DFT results

Fm-3m TaC(100) on Fm-3m K2SnCl6(100) was studied in r2SCAN+rVV10 (remark: this method failed a lab check: work of separation), where its work of separation equals 0.290 J m-2.

Pn-3m Cu2O(110) on Pbcn CaB2O4(001) was studied in r2SCAN+rVV10 with HSE06 band edges, where its Ev(Cu2O) - Ev(CaB2O4) equals 4.07 eV and its Ec(Cu2O) - Ec(CaB2O4) equals -1.19 eV.

a HfSe2/MoS2 heterobilayer was studied in HSE06 with r2SCAN's spin-orbit shift, where its calculated band gap Eg of MoS2 equals 2.07 eV and its calculated band gap Eg of HfSe2 equals 1.13 eV.

Within r2SCAN with hybrid band edges, the interface between a-Er2Si2O7 and 4H-SiC (remark: a learned potential made the glass; 4f levels left out) is found to have an Ev(4H-SiC) - Ev(Er2Si2O7) of 2.40 eV.

Within r2SCAN+rVV10, Fm-3m Pb(100) on F-43m ZnS(100) is found to have a minimum interfacial distance of 2.81 Å and an interface dipole of -0.859 eV.

Within r2SCAN+rVV10, a CuZn(110) coating on SnO2-terminated BaSnO3(001) (cubic perovskite type) is found to have an interfacial separation of 2.00 Å.

Within r2SCAN+rVV10, Fm-3m TbTe(100) on P63/mmc CrSb(10-11) is found to have a work of separation of 1.65 J m-2, a minimum interfacial distance of 3.05 Å and a junction contact potential of -1.36 eV.

orthorhombic InGaN2(100) [wurtzite (11-20)] grown on PbFCl-type LaSF(001) was studied in r2SCAN+rVV10 with HSE06 band edges, where its Ev(InGaN2) - Ev(LaSF) equals 0.396 eV and its Ec(InGaN2) - Ec(LaSF) equals -0.363 eV.

Within r2SCAN+rVV10, cubic YP(100) on a perovskite SrBiO3(010) substrate (remark: this method failed a lab check: work of separation) is found to have a work of separation of 1.88 J m-2.

Within DFT-r2SCAN, monoclinic Cd2 Hg1 O3 (C2/m, no. 12) is found to have a compression modulus of 72 GPa.

cubic Rb3AuO(110) on a cubic Rb2O(110) substrate was studied in r2SCAN+rVV10, where its work of separation equals 0.452 J m-2, its minimum interfacial distance equals 2.54 Å and its interface dipole equals -1.15 eV.

Within r2SCAN+rVV10, perovskite PrScO3(100) on a tetragonal BaTiO3(110) substrate is found to have a work of separation of 2.86 J m-2, a minimum interfacial distance of 1.97 Å and an interface dipole of -0.0205 eV.

Within r2SCAN+rVV10 with HSE06 band edges, NaCl-type NaH(100) grown on trigonal SiO2(10-11), lattice match 2 is found to have an Ev(NaH) - Ev(SiO2) of 2.96 eV and an Ec(NaH) - Ec(SiO2) of -0.00703 eV.

Within r2SCAN+rVV10, cubic AlSb(110) on a hexagonal MoTe2(0001) substrate, lattice match 2 is found to have a work of separation of 0.222 J m-2, a minimum interfacial distance of 3.70 Å and an interface dipole of -0.0352 eV.

Zr3GeN (Cmcm) was studied in DFT-r2SCAN, where its density ρ equals 7.09 g/cm3, its energy relative to the most stable decomposition products equals -38 meV per atom, its cohesive energy (E_coh) equals 6.45 eV per atom and its N(EF) equals 0.44 per eV per atom.

cubic Ir(100) on an orthorhombic YGe3(010) substrate, lattice match 2 was studied in r2SCAN+rVV10, where its work of separation equals 5.79 J m-2, its minimum interfacial distance equals 2.53 Å and its junction contact potential equals 0.611 eV.